polar orthorhombic hafnium(IV) oxide (Pca21), vacancy-assisted diffusion of substitutional Si on Hf sites, path: the lowest for long-range travel along one line, charge -4 by r2SCAN meta-GGA (remark: a rival form or path lies close; not checked against measurements) => diffusion barrier at +1.5% volume change under isotropic (hydrostatic) strain 3.670 eV, E_m at -2% biaxial (001) in-plane strain 2.918 eV, diffusion barrier under uniaxial [100] loading, strain +1% 3.535 eV